crystal; case; method; remark; minimum log10 ratio of the uptake rate on Cu(111) to that on SiOCH at 150 °C; minimum log10 ratio of the uptake rate on Cu(111) to that on SiOCH at 250 °C; minimum log10 ratio of the uptake rate on Cu(111) to that on SiOCH at 350 °C; upper bound on log10 of the uptake-rate ratio, Cu(111) to SiOCH, at 150 °C; upper bound on log10 of the uptake-rate ratio, Cu(111) to SiOCH, at 250 °C; upper bound on log10 of the uptake-rate ratio, Cu(111) to SiOCH, at 350 °C
clean Cu(111) vs. methylated amorphous SiO₂ as a proxy for SiOCH, with Si-CH₃ and OH densities of 2.8 and 1.4 nm⁻²; "initial uptake of HfCl4 after the inhibitor 3-hexyne (100 Pa; a full layer wherever it stays), precursor supplied at 10 Pa"; transition-state theory on rev-vdW-DF2//r2SCAN+rVV10 (no better than guessing on published processes); "this method missed its lab check on sticking probabilities; first steps on ideal surfaces, not a film's selectivity; one patch of a glass that a learned potential made; the limits are for a further step that takes 1 s or no time; the slab may have a lower form; this approach missed its lab check on selectivity; uptake on Cu(111) is rough"; -7.3; -11.6; -8.7; 1.5; -0.4; 2.3